Crystal	Symmetry	System	Method	Remark	Result	observed
VBiO3	Pnma	(100) slab, film thickness 11.2 Å	GGA-PBEsol	-	total magnetic moment per atom 0.39 Bohr magnetons per atom	-
Hf3Pd4	R-3	neutral Hf(Pd) center (14-fold site), 28-atom simulation cell	PBEsol+DMFT	-	largest paramagnetic-state d-shell local moment at long times 0.022 μB; maximum instantaneous local moment of a d shell 0.832 μB	-
TaPtSe3Te	Cm	nanosheet, layer count 3	rVV10	-	cleavage energy 0.48 J m⁻²	-
PtNi2Cu3	Cm	(010) slab, film thickness 3.9 Å	HSE03	doubtful: it includes the strain energy of another functional's geometry	surface energy γ 1.32 J m⁻²	-
AgCu4Al2	-	(100)-oriented film, thickness t ≈ 8 Å (ordered-cell indices), Rh substitution at the outermost Ag sites	GGA-PBEsol	-	mean NN distance 2.477 angstrom; separation of the outermost nuclei along the surface normal 6.176 angstrom; minimum distance d_min from a substitution site to any atom in the rest of the slab 2.558 angstrom	-
BaAgO2	P4/mmm	neutral V(Ba) center, 32-site supercell, all Δμ = 0 relative to the elemental phases	mBEEF	doubtful: it includes the strain energy of another functional's geometry	E_form 7.47 eV	-
cubic Laves phase TaCo2	-	Sb(Co) center, substituted fraction x = 1/16	GGA-PBEsol	-	density of states within about 0.4 eV of the Fermi energy 1.313 states/eV per atom; total spin magnetic moment of the cell 0.001 μB; maximum local spin moment 0.000 μB	-
chalcopyrite CuBSe2	-	Te(Cu) center, substituted fraction x = 1/10	r2SCAN meta-GGA	-	cell parameter a 5.409 angstrom; lattice constant c 9.559 angstrom; average bond length at the dopant site (4 nearest neighbors) 2.733 angstrom; change in average atomic volume 3.437 %	-
Ag2MnCr2S6	C2/m	-	PBEsol+DMFT	-	largest paramagnetic-state d-shell local moment at long times 3.264 μB; maximum instantaneous local moment of a d shell 3.471 μB	-
Mg5Rh4Pd	P4/mmm	(110) slab, film thickness 8.8 Å	r2SCAN meta-GGA	doubtful	density of states within about 0.2 eV of the Fermi energy 0.503 states/eV per atom	-
Ba2Sr8Mg	C2/m	(110) surface, 12.1 Å film	HSE06 hybrid DFT	-	calculated Eg 0.00 eV	-
CdHg3Te4	P-4m2	neutral V(Te) center (next to 2 Cd and 2 Hg), 32-site supercell, all Δμ = 0 relative to the elemental phases	GGA-PBEsol	-	E_form 2.18 eV	-
Hf5Zn	P4/mmm	-	MACE-MPA-0 (machine-learned potential)	-	formation energy -0.05 eV atom⁻¹	-
Zr3Nb2MoN6	P-6m2	O substituting for N (site 2 of 3), 16.7% O	r2SCAN meta-GGA	-	density of states within about 0.4 eV of the Fermi energy 0.369 states/eV per atom	-
Hf3SnTe4	I4mm	-	r²SCAN+rVV10	-	formation energy -0.55 eV atom⁻¹	-
Pt12InSn3	P4/mmm	Ni(Pt) center (site 1 of 5), substituted fraction x = 1/24	PET-OMat-S (machine-learned potential)	-	ΔE_sub 0.38 eV	-
Cd2Zn2S3Te	Pm	-	GGA-PBEsol	-	calculated maximum gap around the Fermi energy 0.656 eV; calculated ε(lowest unoccupied) − ε(highest occupied) 0.656 eV	-
CoPt	P4/nmm	-	HSE06 hybrid DFT	-	calculated Eg 0.00 eV	CoPt (phase not stated): band gap 0 eV (metallic, no gap)
Ca2MgZnN	P4/mmm	-	PET-MAD-S 1.6 (machine-learned potential)	-	formation energy -0.56 eV atom⁻¹	-
D022 niobium trialuminide	I4/mmm	Ni(Nb) center, substituted fraction x = 1/9	HSE06 hybrid DFT	-	density of states within about 0.4 eV of the Fermi energy 0.125 states/eV per atom	-
Hf4NiSi	P4/mcc	-	v2-sregTM	-	density of states within about 0.4 eV of the Fermi energy 0.947 states/eV per atom	-
2H-molybdenum diselenide	-	Na(Mo) center, substituted fraction x = 1/8	r²SCAN+D3(BJ)	-	ΔE_sub 4.38 eV	-
Ba6IrPt2	R-3	La(Ba) center, substituted fraction x = 1/24	r2SCAN meta-GGA	-	cell parameter a 7.834 angstrom; lattice constant c 22.38 angstrom; average bond length at the dopant site (3 nearest neighbors) 2.797 angstrom; change in average atomic volume -0.834 %	-
Cr2Al	P-3m1	(10-10) slab, film thickness 3.5 Å	r2SCAN meta-GGA	-	vacuum work function 3.87 eV	-
BaN3Br	P21/m	-	GGA-PBEsol	-	threshold energy for strong absorption (10 per micrometer) 4.386 eV; reflectivity at 589 nm 13.60 %; index of refraction at 589 nm 2.168; extinction coefficient κ (λ = 589 nm) 0.000; index of refraction at 193 nm 2.044; extinction coefficient κ (λ = 193 nm) 0.933	-
Ti4TaN4	I4/m	neutral N vacancy, 36-atom cell	GGA-PBEsol	-	density of states within about 0.4 eV of the Fermi energy 0.461 states/eV per atom	-
MoIr	Pmma	-	r2SCAN meta-GGA	-	density of states within about 0.4 eV of the Fermi energy 0.621 states/eV per atom	-
Mg3Y2Cu	R-3m	neutral Mg-on-Cu antisite, 24-atom cell, from the pure elements	GGA-PBEsol	-	E_form -0.08 eV	-
Al5AsTe4	Immm	-	r2SCAN meta-GGA	-	compression modulus 61 GPa	-
AuInBi	P63mc	-	rMS-RPBEl	doubtful: it includes the strain energy of another functional's geometry	formation energy -0.10 eV atom⁻¹	-
Ga15HgP8As8	P1	-	DFT-LDA	-	calculated ε(lowest unoccupied) − ε(highest occupied) 0.000 eV	-
MgPt5Ag2	I4/mmm	(100) slab, film thickness 5.9 Å	r²SCAN+SOC	doubtful: it includes the strain energy of another functional's geometry	surface energy γ 1.75 J m⁻²	-